gaseous Al(SH)3⁻, doublet, anion of: tris(sulfanyl)aluminium by ωB97X-D3(BJ) => Hirshfeld charge on the Al atom 0.03 e, Hirshfeld charge on each sulfanyl ligand -0.34 e, Hirshfeld spin population on the Al atom 0.72, Hirshfeld spin population on each sulfanyl ligand 0.09
gaseous AlMe(NEtMe)⁺, singlet, cation of: (ethylmethylamido)(methyl)aluminium by ωB97X-D3(BJ) => Hirshfeld charge on the Al atom 0.78 e, Hirshfeld charge on the methyl ligand -0.01 e, Hirshfeld charge on the ethylmethylamido ligand 0.23 e
gaseous AlH(vinyl)⁻, singlet, anion of: hydrido(vinyl)aluminium by ωB97X-D3(BJ) => Hirshfeld charge on the Al atom -0.27 e, Hirshfeld charge on the lone H on the central Al -0.27 e, Hirshfeld charge on the vinyl ligand -0.46 e
gaseous AlMe3(OH2)⁺, doublet, cation of: aquatrimethylaluminium by ωB97X-D3(BJ) => Hirshfeld charge on the Al atom 0.58 e, least positive Hirshfeld charge on one methyl ligand -0.10 e, most positive Hirshfeld charge on one methyl ligand 0.25 e, Hirshfeld charge on the aqua ligand 0.36 e, Hirshfeld spin population on the Al atom 0.12, lowest Hirshfeld spin population on one methyl ligand 0.06
gaseous AlMe2(SMe)⁺, doublet, cation of: (methanethiolato)dimethylaluminium by ωB97X-D3(BJ) => Hirshfeld charge on the Al atom 0.67 e, Hirshfeld charge on each methyl ligand -0.07 e, Hirshfeld charge on the methanethiolato ligand 0.47 e, Hirshfeld spin population on the Al atom 0.04, Hirshfeld spin population on each methyl ligand 0.01, Hirshfeld spin population on the methanethiolato ligand 0.95
gaseous AlBr3(SMe2)⁻, doublet, in loosely held pieces, anion of: tribromo(dimethyl sulfide)aluminium by ωB97X-D3(BJ) => Hirshfeld charge on the Al atom 0.27 e, least positive Hirshfeld charge on one Br atom -0.31 e, most positive Hirshfeld charge on one Br atom -0.30 e, Hirshfeld spin population on the Al atom 0.00, Hirshfeld spin population on each Br atom 0.00
gaseous AlH2(CF3)⁺, doublet, rearranged, cation of: dihydrido(trifluoromethyl)aluminium by ωB97X-D3(BJ) => Hirshfeld charge on the Al atom 0.80 e, Hirshfeld charge on each H atom -0.08 e, Hirshfeld spin population on the Al atom 0.01, Hirshfeld spin population on each H atom 0.00
gaseous AlMeI⁻, singlet, anion of: iodo(methyl)aluminium by ωB97X-D3(BJ) => Hirshfeld charge on the Al atom -0.15 e, Hirshfeld charge on the methyl ligand -0.38 e, Hirshfeld charge on the I atom -0.47 e
gaseous AlMe(AsH3)⁻, doublet, anion of: (arsine)(methyl)aluminium by ωB97X-D3(BJ) (remark: more diffuse functions might bind the anion more; the ion is at best metastable) => Hirshfeld charge on the Al atom -0.43 e, Hirshfeld charge on the methyl ligand -0.40 e, Hirshfeld charge on the arsine ligand -0.17 e, Hirshfeld spin population on the Al atom 0.58, Hirshfeld spin population on the methyl ligand 0.06, Hirshfeld spin population on the arsine ligand 0.35
gaseous AlH2(OH2), name: aquadihydridoaluminium by ωB97X-D3(BJ) => Hirshfeld charge on the Al atom 0.12 e, Hirshfeld charge on each lone H on the central Al -0.19 e, Hirshfeld charge on the aqua ligand 0.26 e, Hirshfeld spin population on the Al atom 0.84, Hirshfeld spin population on each lone H on the central Al 0.06, Hirshfeld spin population on the aqua ligand 0.04
gaseous AlH3(OH2)⁻, doublet, in loosely held pieces, anion of: aquatrihydridoaluminium by ωB97X-D3(BJ) (remark: the ion is at best metastable) => Hirshfeld charge on the Al atom -0.18 e, Hirshfeld spin population on the Al atom 0.85
gaseous AlCl2(PH3)⁺, singlet, cation of: dichloro(phosphine)aluminium by ωB97X-D3(BJ) => Hirshfeld charge on the Al atom 0.62 e, Hirshfeld charge on each Cl atom -0.09 e, Hirshfeld charge on the phosphine ligand 0.56 e
gaseous AlBr2⁺, singlet, cation of: aluminium dibromide by ωB97X-D3(BJ) => Hirshfeld charge on the Al atom 0.83 e, Hirshfeld charge on each Br atom 0.08 e
gaseous AlBrI2⁺, doublet, cation of: bromodiiodoaluminium by ωB97X-D3(BJ) => Hirshfeld charge on the Al atom 0.51 e, Hirshfeld charge on the Br atom 0.00 e, Hirshfeld charge on each I atom 0.24 e, Hirshfeld spin population on the Al atom 0.01, Hirshfeld spin population on the Br atom 0.00, Hirshfeld spin population on each I atom 0.50
gaseous AlH(nPr)⁺, singlet, cation of: hydrido(propyl)aluminium by ωB97X-D3(BJ) => Hirshfeld charge on the Al atom 0.81 e, Hirshfeld charge on the lone H on the central Al -0.08 e, Hirshfeld charge on the propyl ligand 0.27 e
gaseous AlMe(CF3)⁻, singlet, anion of: methyl(trifluoromethyl)aluminium by ωB97X-D3(BJ) => Hirshfeld charge on the Al atom -0.15 e, Hirshfeld charge on the methyl ligand -0.37 e, Hirshfeld charge on the trifluoromethyl ligand -0.48 e
gaseous AlF2(NH2), name: amidodifluoroaluminium by ωB97X-D3(BJ) => Hirshfeld charge on the Al atom 0.75 e, Hirshfeld charge on each F atom -0.30 e, Hirshfeld charge on the amido ligand -0.15 e
gaseous AlMe(SiH3)⁺, singlet, cation of: methyl(silyl)aluminium by ωB97X-D3(BJ) => Hirshfeld charge on the Al atom 0.81 e, Hirshfeld charge on the methyl ligand -0.01 e, Hirshfeld charge on the silyl ligand 0.20 e
gaseous AlS⁺, triplet, cation of: aluminium monosulfide by ωB97X-D3(BJ) => Hirshfeld charge on the Al atom 0.87 e, Hirshfeld charge on the S atom 0.13 e, Hirshfeld spin population on the Al atom 0.82, Hirshfeld spin population on the S atom 1.18
gaseous AlMe3(SMe2)⁺, doublet, cation of: (dimethyl sulfide)trimethylaluminium by ωB97X-D3(BJ) => Hirshfeld charge on the Al atom 0.50 e, least positive Hirshfeld charge on one methyl ligand -0.11 e, most positive Hirshfeld charge on one methyl ligand 0.25 e, Hirshfeld charge on the dimethyl sulfide ligand 0.48 e, Hirshfeld spin population on the Al atom 0.12, lowest Hirshfeld spin population on one methyl ligand 0.05
gaseous AlMe3(py)⁺, doublet, cation of: trimethyl(pyridine)aluminium by ωB97X-D3(BJ) => Hirshfeld charge on the Al atom 0.54 e, least positive Hirshfeld charge on one methyl ligand -0.12 e, most positive Hirshfeld charge on one methyl ligand 0.23 e, Hirshfeld charge on the pyridine ligand 0.48 e, Hirshfeld spin population on the Al atom 0.12, lowest Hirshfeld spin population on one methyl ligand 0.05
gaseous Al(OMe)2, name: dimethoxoaluminium by ωB97X-D3(BJ) => Hirshfeld charge on the Al atom 0.51 e, least positive Hirshfeld charge on one methoxo ligand -0.26 e, most positive Hirshfeld charge on one methoxo ligand -0.25 e, Hirshfeld spin population on the Al atom 0.85, lowest Hirshfeld spin population on one methoxo ligand 0.06, highest Hirshfeld spin population on one methoxo ligand 0.10
gaseous AlCpH, name: (cyclopentadienyl)hydridoaluminium by ωB97X-D3(BJ) => Hirshfeld charge on the Al atom 0.27 e, Hirshfeld charge on the cyclopentadienyl ligand -0.11 e, Hirshfeld charge on the lone H on the central Al -0.16 e, Hirshfeld spin population on the Al atom 0.67, Hirshfeld spin population on the cyclopentadienyl ligand 0.17, Hirshfeld spin population on the lone H on the central Al 0.16
gaseous AlH2(NHMe)⁻, doublet, anion of: dihydrido(methylamido)aluminium by ωB97X-D3(BJ) (remark: the ion is at best metastable) => Hirshfeld charge on the Al atom -0.13 e, Hirshfeld charge on each lone H on the central Al -0.24 e, Hirshfeld charge on the methylamido ligand -0.40 e, Hirshfeld spin population on the Al atom 0.80, Hirshfeld spin population on each lone H on the central Al 0.05, Hirshfeld spin population on the methylamido ligand 0.11